Computed values

## KSmO2 (space group R-3m)
MACE-MPA-0 (machine-learned potential) results
V/N: 17.7 Å³ per atom